Compound  Case  Functional  Remark  Result
amorphous InGaZnO$_{4}$ (a-InGaZnO$_{4}$)  O atom (bonded to 1 In, 2 Ga and 1 Zn; 2.78 Å from the defect) at an O vacancy holding one H (charge -1; as H on metal; the missing O was bonded to 2 In, 1 Ga and 1 Zn; nearest metals Zn at 1.6 Å, Ga at 2.2 Å, In at 2.4 Å, Ga at 3.1 Å and In at 3.3 Å)  DFT-r2SCAN  such values missed their lab check; a learned potential made the glass; metals trap two of the electrons, and in HSE06 such forms are almost never as stable as charge +1  nuclear quadrupole coupling constant C_Q of ¹⁷O 2.59 MHz; electric-field-gradient (EFG) asymmetry η 0.89
a-SiO$_{2}$ slab with 4.1 surface OH per nm²  reaction O-[C3H9Si]* + MoOF4 → O-MoOF3* + [C3H9Si]F at a full inhibitor layer of (dimethylamino)trimethylsilane (bound by SiMe3(NMe2) + H* → SiC3H9* + C2H7N; 2.8 per nm²), less one molecule per cell,, 1.45 nm² supercell  HSE06-D3(BJ)//r2SCAN+rVV10  not checked against measurements; one patch of a glass that a learned potential made; the slab has a lower form  transition-state energy relative to the separated reactants 1.03 eV; activation barrier relative to the adsorbed state 1.82 eV; ΔE$_{rxn}$ (separated reactants → adsorbed products) -0.73 eV; ΔE, separated reactants → separated products -0.39 eV